First-principles data

GaRhLi₂ (F-43m), +2.4% biaxial strain in the (001) plane, other dimensions held
functional: HSE12s
calculated E_gap: 0.0 eV

Al₂In₄PAs₅ (P3m1)
functional: DFT (LDA)
remark: doubtful: it includes the strain energy of another functional's geometry
enthalpy of formation: -0.3 eV/atom

FeRb₂F₅ (P4/mmm), -3% uniaxial strain along [001]
functional: DFT (r2SCAN)
largest single-site spin moment (m_max): 4.213 μ_B
strain energy: 5.826 meV per atom
σ_uniaxial (tensile > 0): -3.227 GPa
expt.: unstrained FeRb2F5 (Pnma): ordered moment = 3.4 μB (for Fe, extrapolated to low temperature, non-collinear, neutron diffraction)

AlGaCo (P4₂/mmc)
functional: PBEsol+DMFT
largest screened d-shell local moment in the paramagnetic phase: 0.124 μ_B
largest unscreened (instantaneous) d-shell local moment: 1.341 μ_B
ratio of the quasiparticle effective mass to the band mass: 1.223

CoUSb₂ (P4/nmm)
functional: PBEsol+SOC
remark: not the ground state
D(E) averaged from about 0.2 eV below to about 0.2 eV above E_F: 1.612 states/eV per atom
largest single-site spin moment (m_max): 0.862 μ_B
largest single-atom μ_orb (magnitude): 1.443 μ_B

Al₂Ag₃Co₂ (C2/m), -2.4% biaxial strain in the (001) plane
functional: DFT (r2SCAN)
longest Ag–neighbour distance in the first coordination sphere: 3.125 angstrom
(001) out-of-plane strain: 4.129 %

AgNi₄Ca₂Sb₃ (P-4m2)
functional: hybrid DFT (HSE06)
atomic volume: 19 Å^3/atom

Cr₃NbC₄ (Pm-3m), -1% biaxial strain in the (001) plane
functional: DFT (PBEsol)
atomic volume: 9 Å^3/atom

CuCo₂Zr₂ (C2/c)
functional: DFT (r2SCAN)
unit cell dimension a: 8.920 angstrom
unit-cell parameter b: 4.901 angstrom
lattice parameter c: 7.316 angstrom
calculated density: 7.911 g/cm3
mean nearest-neighbour (NN) spacing: 2.418 angstrom
cell angle beta (conventional cell): 107.2 deg

Ge₂BiO₃ (C2/m)
functional: DFT (LDA)
remark: doubtful: it includes the strain energy of another functional's geometry
enthalpy of formation: -1.3 eV/atom

AgCuBa₄Si₆ (Fmm2)
functional: SevenNet-0 (machine-learned potential)
remark: without LO-TO splitting
ω_max(Γ): 322 cm-1

Li14Mn2O9 (P-3), +1% biaxial strain in the (0001) plane
functional: r2SCAN+rVV10
calculated E_gap: 2.5 eV